At the r2SCAN+rVV10 level, an isolated Pt adatom on free-standing graphene containing a Stone-Wales defect (at the highest point of the minimum-energy path through the sheet) (remark: the spin state depends on the k-mesh) shows a Pt magnetic moment (Hirshfeld) of 0.40 μB and a total spin magnetic moment of 2 μB.

According to r2SCAN+rVV10, Pt adatom on a free-standing 1T-TiS2 monolayer containing a single top-layer S vacancy (adsorption minimum, atom coming from beneath the sheet) (remark: the spin state depends on the k-mesh) has a Pt magnetic moment (Hirshfeld) of 0.00 μB and a total spin magnetic moment of 1.03 μB.